First-principles data

Crystal; Space group; System; Theory; Remark; Result
quartz (SiO2); P3_221, no. 154; B on the Si site paired with an interstitial K atom (B(Si)–K(i)), charge 0, atom: K with 7 O at 2.41 to 3.12 Å, 1 B at 2.81 Å and 2 Si at 2.95 to 2.99 Å, part of the defect; PBEsol ΔSCF on r²SCAN geometries; such values missed their lab check, which had only other elements; K 2p BE shift referenced to the K_i defect with charge +1 -1.28 eV
β-Si3N4(0001) functionalized with 6.0 NH2 and 6.0 NH per square nanometer; -; "reaction N-Ta(NtBu)(NEt2)2* + N2H4 → N-Ta(NtBu)(NEt2)(NHNH2)* + HNEt2 (co-reactant's ligand exchange; following N-H* + Ta(NtBu)(NEt2)3 → N-Ta(NtBu)(NEt2)2* + HNEt2; the grafted Ta is bonded to one NH of the surface), 1.50 nm² cell"; r²SCAN+rVV10; -; "ZPVE correction to ΔE‡ referenced to the adsorbed reactants -0.09 eV; vibrational zero-point contribution to the saddle-point energy relative to the reactants at infinite separation -0.04 eV; ZPE correction to the pre-reaction adsorption energy 0.05 eV; zero-point energy correction to the reaction energy (separated reactants to separated products) 0.04 eV"
GaSb (F-43m) with C on 6.25% of the Sb sites (1.1×10²¹ cm⁻³); -; periodic array of neutral dopants, at the undoped r2SCAN+rVV10 lattice, no spin-orbit coupling; r2SCAN; the same calculation in HSE06 missed its lab check; computed E_g(doped) − E_g(undoped), taken between host-like band edges -0.451 eV
Si; Fd-3m, no. 227; Ru substituting for Si at the 30° Shockley partial, Burgers vector 1/6⟨112⟩, line along ⟨110⟩, glide plane (111), core structure: glide set, with its core atoms paired along the line, one defect per 15.4 Å of line; r2SCAN; not checked against measurements; charge transition level ε(0/-1) at the dislocation core, relative to the bulk VBM 0.56 eV
3C-SiC; -; Cr on the Si site (CrSi), 3C polytype, charge +1, spin 1/2, about D2d symmetry, nucleus: Si with 4 C at 1.88 to 1.90 Å, 3.1 Å from the atom with the most spin, mean of 8 alike; HSE06; -; "spin-up minus spin-down electron count in the atom's Voronoi cell 0.008 electrons; integrated s spin density inside the atomic PAW sphere 0.003 electrons; spin-up minus spin-down p occupation in the atom's PAW sphere 0.005 electrons; d-orbital spin population in the atom's PAW sphere -0.001 electrons"
wet-etch step in which aqueous F⁻ breaks the Ti-N bond of Ti(OH)3-NHTi(OH)3 (a surface cluster model of surface-oxidized titanium nitride); -; 3 further explicit waters, etchant at 1 mol/L, a path on which the metal first binds the new group; ωB97M-V/SMD//B3LYP-D4; "this method missed its lab check; the metal has fewer neighbors than in many solids, so may react far more easily than its film; the metal may hold too few waters; ωB97M-V's barriers on metals are below measured ones; forms with a further bridge, which can be much lower, were left out"; "Δ‡G at 25 °C (greatest increase from the reactants or any preceding local minimum) 24.8 kJ/mol; common logarithm of the transition-state theory (TST) rate per bond per second in 1 molar etchant at 25 °C 8.4"
amorphous oxide with a metal composition of In:Ga:Zn = 2:1:3; -; "Zn atom (bonded to 4 O; 3.25 Å from the defect) at an O vacancy holding two H (charge 0; as two H on metals; the missing O was bonded to 2 In and 2 Zn; nearest metals In at 2.2 Å, In at 2.2 Å, Zn at 2.4 Å, Zn at 3.1 Å and Zn at 3.1 Å)"; HSE06 on r²SCAN geometries; "such values missed their lab check; a learned potential made the glass"; ⁶⁷Zn quadrupolar coupling constant C_Q 30.5 MHz
rutile (TiO2); -; Ta on the Ti site (TaTi), net spin 0 μB at charge +1 and 1 μB at charge 0; HSE06; depends on the cell's size; "mass-weighted atomic displacement between the relaxed +1 and 0 charge states 1.63 amu^½ Å; peak atomic displacement for the +1/0 charge-state pair 0.09 angstrom"